{"compound": "Y6GaBi2", "space_group": "P-62m", "system": "neutral Ga interstitial, 27-atom cell", "method": "HSE12", "N(E) within ~0.4 eV of E_F [states/eV per atom]": 0.679}
{"compound": "monoclinic Hf3Zr3Zn2O2", "space_group": "Cm, #8", "method": "r2SCAN meta-GGA", "N(E) within ~0.4 eV of E_F [states/eV per atom]": 0.588, "VRH shear modulus G [GPa]": 88.04, "aggregate Young's modulus Y (VRH) [GPa]": 221.3, "ΔH_mix relative to Zr3ZnO (Cmcm) and Hf3ZnO (Cmcm) [meV per atom]": 0.473, "isotropic Poisson ratio (VRH)": 0.257, "polycrystalline P-wave velocity [km s⁻¹]": 5.253}
{"compound": "cubic Y3ZrO", "space_group": "Pm-3m, #221", "system": "neutral yttrium interstitial, supercell of 40 atoms", "method": "HSEsol", "N(E) within ~0.4 eV of E_F [states/eV per atom]": 0.864}
{"compound": "SnGe4Si", "space_group": "P1", "system": "neutral Sn-on-Ge antisite (site 3 of 8), 24-atom cell", "method": "r2SCAN meta-GGA", "N(E) within ~0.4 eV of E_F [states/eV per atom]": 0.033}
{"compound": "tetragonal NiZrGeAs", "space_group": "P4/nmm, #129", "method": "r2SCAN meta-GGA", "N(E) within ~0.4 eV of E_F [states/eV per atom]": 0.634}
{"compound": "Sr2FeAlO6", "space_group": "P4/mmm", "method": "HSE06 hybrid DFT", "N(E) within ~0.4 eV of E_F [states/eV per atom]": 0.149, "spin polarisation near the Fermi level [%]": -50.48, "largest local magnetic moment (spin contribution) [μB]": 3.155}
{"compound": "orthorhombic Ta5Al3", "space_group": "Cmmm, #65", "system": "tungsten-for-tantalum substitution (site 1 of 3), sublattice concentration 1/20", "method": "SCAN", "N(E) within ~0.4 eV of E_F [states/eV per atom]": 0.558}
{"compound": "orthorhombic V15Mn", "space_group": "Cmmm, #65", "system": "tungsten-for-vanadium substitution (site 1 of 7), sublattice concentration 1/30", "method": "r2SCAN meta-GGA", "N(E) within ~0.4 eV of E_F [states/eV per atom]": 1.401}
{"compound": "Zr4AlAs", "space_group": "P4/mcc", "system": "neutral As vacancy, 24-atom cell", "method": "AM05", "N(E) within ~0.4 eV of E_F [states/eV per atom]": 0.876}
{"compound": "tetragonal HfZrTi2N4", "space_group": "P4/mmm, #123", "system": "neutral vacancy on the hafnium sublattice, supercell of 32 atoms", "method": "r2SCAN+SOC", "N(E) within ~0.4 eV of E_F [states/eV per atom]": 0.344}
{"compound": "orthorhombic TiCu5Ag3", "space_group": "Imm2, #44", "method": "GGA-PBEsol", "N(E) within ~0.4 eV of E_F [states/eV per atom]": 0.671}
{"compound": "CsCl-type VRu", "system": "manganese-for-vanadium substitution, 25% Mn-doped", "method": "r2SCAN meta-GGA", "remark": "doubtful: the cells may be in different spin or electronic states, so their differences needn't come from the stated change", "N(E) within ~0.4 eV of E_F [states/eV per atom]": 0.810}
{"compound": "monoclinic Ga5Al3N6P2", "space_group": "Cm, #8", "system": "tin-for-phosphorus substitution (next to 3 Al and 1 Ga), sublattice concentration 1/4", "method": "r2SCAN+D3(BJ)-ATM", "N(E) within ~0.4 eV of E_F [states/eV per atom]": 0.039}
{"compound": "W3MoGe2Si6", "space_group": "C2/m", "system": "As substituting for Si (next to 3 Mo, 5 Si and 2 W), 1 in 18", "method": "HSE06 hybrid DFT", "N(E) within ~0.4 eV of E_F [states/eV per atom]": 0.121}
{"compound": "RuRhAl2", "space_group": "P4/mmm", "method": "AM05", "N(E) within ~0.4 eV of E_F [states/eV per atom]": 0.454}
{"compound": "Hf4NbC5", "space_group": "I4/m", "method": "r2SCAN meta-GGA", "N(E) within ~0.4 eV of E_F [states/eV per atom]": 0.194}
{"compound": "delta-tungsten mononitride", "space_group": "P-6m2, #187", "method": "vdW-DF3-opt1", "N(E) within ~0.4 eV of E_F [states/eV per atom]": 0.523}
{"compound": "orthorhombic MgPt7Ge2Bi2", "space_group": "Fmmm, #69", "system": "gallium-for-germanium substitution, sublattice concentration 1/4", "method": "GGA-PBEsol", "N(E) within ~0.4 eV of E_F [states/eV per atom]": 0.566}
{"compound": "orthorhombic Au4In3Sb", "space_group": "Pmm2, #25", "system": "mercury-for-gold substitution (next to 2 Au, 3 In and 4 Sb), 6.25% Hg-doped", "method": "N12", "N(E) within ~0.4 eV of E_F [states/eV per atom]": 0.345}
{"compound": "orthorhombic Rh6SnPb", "space_group": "Cmmm, #65", "method": "LDA (VWN)", "N(E) within ~0.4 eV of E_F [states/eV per atom]": 1.128}
{"compound": "MgPt6Sn", "space_group": "P4/mmm", "system": "neutral Pt vacancy (next to 4 Mg and 8 Pt), 32-atom cell", "method": "mBEEF", "N(E) within ~0.4 eV of E_F [states/eV per atom]": 0.610}
{"compound": "rhombohedral BaSc2Ni9", "space_group": "R-3m, #166", "system": "lutetium-for-scandium substitution, 25% Lu-doped", "method": "GGA-PBEsol", "N(E) within ~0.4 eV of E_F [states/eV per atom]": 1.076, "spin polarisation near the Fermi level [%]": -7.36, "largest local magnetic moment (spin contribution) [μB]": 0.105}
{"compound": "orthorhombic NbRh", "space_group": "Pmma, #51", "method": "SCAN+rVV10", "N(E) within ~0.4 eV of E_F [states/eV per atom]": 0.835}
{"compound": "monoclinic HfZrTiTeSe5", "space_group": "Cm, #8", "method": "DFT-LDA", "N(E) within ~0.4 eV of E_F [states/eV per atom]": 0.308}
{"compound": "cubic TaRhCu4", "space_group": "F-43m, #216", "system": "platinum-for-rhodium substitution, sublattice concentration 1/4", "method": "GGA-PBEsol", "N(E) within ~0.4 eV of E_F [states/eV per atom]": 0.428}
{"compound": "monoclinic Ca2Co3O8", "space_group": "C2/m, #12", "system": "fluorine-for-oxygen substitution (site 1 of 3), sublattice concentration 1/16", "method": "BEEF-vdW", "N(E) within ~0.4 eV of E_F [states/eV per atom]": 0.442, "spin polarisation near the Fermi level [%]": -62.89, "net spin magnetization integrated over the cell [μB]": 5, "largest local magnetic moment (spin contribution) [μB]": 0.659}
{"compound": "cubic Mn4Co5Cu3Al4", "space_group": "P-43m, #215", "method": "r2SCAN meta-GGA", "N(E) within ~0.4 eV of E_F [states/eV per atom]": 0.354, "spin polarisation near the Fermi level [%]": -4.58, "largest local magnetic moment (spin contribution) [μB]": 3.450}
{"compound": "SrZn4Si3", "space_group": "P4/mmm", "system": "neutral Zn interstitial, 32-atom cell", "method": "r2SCAN meta-GGA", "N(E) within ~0.4 eV of E_F [states/eV per atom]": 0.195}
{"compound": "orthorhombic MoMnCo6", "space_group": "Amm2, #38", "method": "r2SCAN meta-GGA", "remark": "doubtful: the cells may be in different spin or electronic states, so their differences needn't come from the stated change", "N(E) within ~0.4 eV of E_F [states/eV per atom]": 1.082}
{"compound": "hexagonal Ti4BiN2S", "space_group": "P-6m2, #187", "system": "neutral titanium on the bismuth site, supercell of 32 atoms", "method": "MS0", "N(E) within ~0.4 eV of E_F [states/eV per atom]": 0.517}
{"compound": "monoclinic TaNi6Cu5", "space_group": "P2/m, #10", "system": "neutral vacancy on the copper sublattice (next to 3 Cu, 8 Ni and 1 Ta), supercell of 24 atoms", "method": "GGA-PBEsol", "N(E) within ~0.4 eV of E_F [states/eV per atom]": 0.773}
{"compound": "Ti5Ta3C4", "space_group": "R3m", "method": "r2SCAN-L", "N(E) within ~0.4 eV of E_F [states/eV per atom]": 0.658}